First-principles data

Crystal; System; Functional; Remark; Migration energy Em parallel to [0 1 0] [eV]
InGaZnO4; N hopping between interstitial positions, ordered crystalline, +3 charge state; RPA+ on HSE06's orbitals; this method missed its lab check; 0.97